{"formula": "NaCo4O5", "sg": "Pm", "xc": "r²SCAN+U", "calculated bandgap energy [eV]": 1.6}